DFT results

[r²SCAN+rVV10] RaMnSbF (space group P4/nmm, No. 129): largest spin moment within a sphere = 4.20 μB